DFT results

Within DFT-r2SCAN, interstitial Ar in TaC (space group Fm-3m) (another low site, Ar takes a site of C and pushes that atom out, Ar next to 6 Ta and 6 C, host C displaced off the lattice sites, 0.40 Å from the nearest ideal C site) is found to have an Ar LVM energy (lowest of 3 modes, fixed host) of 36 meV, an energy quantum of the second-highest of the three localised argon vibrations with the host held fixed of 38 meV and a vibrational quantum hν of Ar in a rigid host (stiffest of three modes) of 44 meV.